DFT results

Formula & System & Theory & Remark & lg(r$_{net}$ / s⁻¹) per site, competing pathways excluded, T = 150 °C & lg(r$_{net}$ / s⁻¹) per site, competing pathways excluded, T = 250 °C & lg(r$_{net}$ / s⁻¹) per site, competing pathways excluded, T = 350 °C \\
\hline
methylated amorphous SiO2 (a model of SiOCH), with 2.8 Si-CH3 and 1.4 OH per nm² & reaction [C4H10O3Si]H* + RuO4 → [C4H10O3Si]ORuO2(OH)* at a full inhibitor layer of butyltrihydroxysilane (bound by Si(nBu)(OH)3 → SiC4H11O3* + H*; 2.8 per nm²), 1.45 nm² cell, gas at 10 Pa & transition-state theory on optB88-vdW//r2SCAN+rVV10 & not checked against measurements; an unconfirmed saddle; one patch of a glass that a learned potential made; the product can fall back, so it assumes a further step that takes 1 s; the slab may have a lower form; with estimated vibrations & -4.0 & -5.4 & -6.6 \\